Computed values

* amorphous SiO2 with 4.1 OH per nm², reaction O-H* + Hf(OtBu)4 → O-Hf(OtBu)3* + tBuOH (Hf(OtBu)4 = tetrakis(tert-butoxo)hafnium) at a full inhibitor layer of acetic acid (bound by AcOH + OH* → C2H3O2* + H2O; 3.4 per nm²), less one molecule per cell,, 1.45 nm² cell: HSE06-D3(BJ)//r²SCAN+rVV10 (remark: not checked against measurements; an unconfirmed saddle; one patch of a glass that a learned potential made; the slab has a lower form) transition-state energy referenced to the reactants at infinite separation -0.72 eV, barrier height measured from the adsorbed state 0.37 eV
* amorphous Al2O3 with 7.2 OH per nm², reaction O-[C3H7Cl2Si]* + MoCl5 → O-MoCl4* + [C3H7Cl2Si]Cl at a full inhibitor layer of trichloro(propyl)silane (bound by Si(nPr)Cl3 + H* → SiC3H7Cl2* + HCl; 2.7 per nm²), 1.11 nm² cell: optB88-vdW//r²SCAN+rVV10 (remark: not checked against measurements; one patch of a glass that a learned potential made; the slab has a lower form) transition-state energy referenced to the reactants at infinite separation 0.64 eV, barrier height measured from the adsorbed state 1.71 eV, ΔE_r for forming the adsorbed products from the non-interacting reactants -0.34 eV, reaction energy from the separated reactants to the separated products 0.06 eV
* bare Ru(0001) surface, reaction HfCp(OMe)3 → Hf(C5H5)(OMe)2* + OMe* (HfCp(OMe)3 = (cyclopentadienyl)trimethoxohafnium) at a full inhibitor layer of acetic acid (bound by AcOH → C2H3O2* + ½ H2; 7.6 per nm²), less one molecule per cell,, simulation cell cross-section 1.57 nm²: rev-vdW-DF2//r²SCAN+rVV10 (remark: not checked against measurements; an unconfirmed saddle; the inhibitors move aside, over an unknown barrier) transition-state energy referenced to the reactants at infinite separation 1.44 eV, barrier height measured from the adsorbed state 2.08 eV, transition-state energy difference between the inhibited and uninhibited surfaces (inhibited − uninhibited, each at its best site) 3.29 eV
* amorphous Si3N4 with 4.3 NH2 and 4.3 NH per nm², reaction [C11H19O2]* + Ru(tmm)(CO)3 → [C11H19O2]Ru(tmm)(CO)2* + CO (Ru(tmm)(CO)3 = tricarbonyl(trimethylenemethane)ruthenium) at a full inhibitor layer of 2,2,6,6-tetramethyl-3,5-heptanedione (enol) (bound by Hthd + NH2* → C11H19O2* + NH3; 1.7 per nm²), 1.16 nm² cell: rev-vdW-DF2//r²SCAN+rVV10 (remark: not checked against measurements; an unconfirmed saddle; its edge-sharing tetrahedra may be unusually reactive; one patch of a glass that a learned potential made; the slab has a lower form) transition-state energy referenced to the reactants at infinite separation 2.13 eV, barrier height measured from the adsorbed state 2.58 eV
* bare W(110) surface, reaction Mo(cht)(CO)3 → C10H7MoO3* + H* (by C-H scission; Mo(cht)(CO)3 = tricarbonyl(cycloheptatriene)molybdenum) at a full inhibitor layer of bis(dimethylamino)dimethylsilane (bound by SiMe2(NMe2)2 → SiC4H12N* + C2H6N*; 1.3 per nm²), less one molecule per cell,, simulation cell cross-section 1.48 nm²: r²SCAN+rVV10 (remark: not checked against measurements) transition-state energy referenced to the reactants at infinite separation -4.65 eV, barrier height measured from the adsorbed state 0.70 eV, transition-state energy difference between the inhibited and uninhibited surfaces (inhibited − uninhibited, each at its best site) 1.46 eV, ΔE_r for forming the adsorbed products from the non-interacting reactants -5.57 eV